First-principles data

compound	symmetry	system	method	remark	result
Cu4O3	I41/amd	-	r2SCAN meta-GGA	doubtful: the average over energy may be far from the value at the Fermi level itself, and can even change the other way	density of states within about 0.4 eV of the Fermi level 0.190 states/eV per atom
CoZrSi	Pnma, No. 62	under biaxial strain of -1.2% in the (010) plane	rev-vdW-DF2	-	density of states within about 0.4 eV of the Fermi level 0.710 states/eV per atom
Pd12WMg3	P4/mmm, No. 123	P = 12 GPa	HSE06 hybrid DFT	-	density of states within about 0.4 eV of the Fermi level 0.434 states/eV per atom
CSe2	P-3m1, No. 164	-	optB88-vdW	-	density of states within about 0.4 eV of the Fermi level 0.651 states/eV per atom; energy relative to the P42/mnm structure 632.1 meV/atom